Task: estimate the GGA-PBEsol result for a single Ir adatom on α-cristobalite SiO2(101) with 4.9 Cl per nm² (unreacted with the surface) (remark: the same calculation in r2SCAN+rVV10 missed its lab check; rests on an intact structure that is metastable against reacting with the surface).
Answer: energy gain on adsorption of an isolated atom, E(slab) + E(free atom) − E(adatom/slab) 2.30 eV

Q: What does r2SCAN+rVV10 give for a single W adatom on Si(111), with one H on each top Si atom (including any reaction with the surface) (remark: this method missed its lab check; it reacts with the surface, and a lower structure may well be missing)?
A: The energy gain on adsorption of an isolated atom, E(slab) + E(free atom) − E(adatom/slab) is 4.70 eV.

Task: estimate the RPBE result for an isolated Cu adatom on F-terminated TiN(111) (a full F monolayer in place of the next N layer) (unreacted with the surface) (remark: the same calculation in r2SCAN+rVV10 missed its lab check; an idealized termination).
Answer: energy gain on adsorption of an isolated atom, E(slab) + E(free atom) − E(adatom/slab) 0.01 eV

Task: estimate the HSE06+D3(BJ)//r2SCAN+rVV10 result for a single Rh adatom on bare monoclinic HfO2(-111) (unreacted with the surface) (remark: the same calculation in r2SCAN+rVV10 missed its lab check; rests on an intact structure that is metastable against reacting with the surface).
Answer: energy gain on adsorption of an isolated atom, E(slab) + E(free atom) − E(adatom/slab) 2.34 eV

Q: What does GGA-PBEsol give for a single Ru adatom on Si0.5Ge0.5(100)-(2×1), with one H on each dimer atom (including any reaction with the surface) (remark: the same calculation in r2SCAN+rVV10 missed its lab check; an atom lies within the surface; it reacts with the surface, and a lower structure may well be missing)?
A: The energy gain on adsorption of an isolated atom, E(slab) + E(free atom) − E(adatom/slab) is 5.32 eV.

Q: What does r2SCAN+rVV10 give for a single Cu atom on pristine α-Al₂O₃(0001) (unreacted with the surface) (remark: this method missed its lab check)?
A: The energy gain on adsorption of an isolated atom, E(slab) + E(free atom) − E(adatom/slab) is 1.41 eV.